DFT results

Task: estimate the harmonic transition-state theory on r²SCAN+rVV10//rev-vdW-DF2 result for CH₂C(O)O* + O* → CHC(O)O* + OH* on Rh(100) (remark: the same calculation in rev-vdW-DF2 missed its lab check on barriers).
Answer: lg(kf/s⁻¹) at 200 °C, site-normalised, unit coverages -1.1, lg(kf/s⁻¹) at 300 °C, site-normalised, unit coverages 1.3, lg(kf/s⁻¹) at 400 °C, site-normalised, unit coverages 3.0 and log10 kb (s⁻¹ per site, unit coverages) at 300 °C 3.0

Q: What does harmonic transition-state theory on RPBE//rev-vdW-DF2 give for CH₃CH₂OH(ads) → CH₃CHOH(ads) + H(ads) on Ru(0001) at a CO precoverage of 9.8 nm⁻² (simulation cell of 1.02 nm² in the surface plane) (remark: the barrier may be too high, as the path starts above the reactants' lowest state; the reactant is unbound in this method, so this means little)?
A: The log10 of the forward rate constant in s⁻¹ at 200 °C is -4.5, the log10 of the forward rate constant in s⁻¹ at 300 °C is -1.5 and the log10 of the forward rate constant in s⁻¹ at 400 °C is 0.6.